DFT results

crystal, space group, experiment, method, shear modulus [GPa], elastic modulus (E) [GPa]
AuMg, P4_2/mmc, -, r2SCAN meta-GGA, 36, 95
Co12Mn2P7, R-3, -, r2SCAN meta-GGA, 108, 278
C9Co4Nb8, C2/m, -, DFT (PBEsol), 149, 374
Be2C, Fm-3m, Young's modulus 314.4 GPa (CaF2 type), r2SCAN meta-GGA, 243, 524
Al2Ti2O7, P1, -, r2SCAN meta-GGA, 93.4, 237
MgMn3O4, P-43m, -, r²SCAN+U, 33, 90
antiperovskite CuMn3N, Pm-3m, -, r2SCAN meta-GGA, 99, 237
trirutile-type NiO6Ta2, -, -, r2SCAN meta-GGA, 95, 247
MgVO2, P4/mmm, -, r²SCAN+U, 120, 293
AgNiO3, Cmmm, -, r2SCAN meta-GGA, 50, 138
Al4CoFe, F222, -, r2SCAN meta-GGA, 51, 137
Al3NiO5, P2/m, -, r²SCAN+U, 58, 154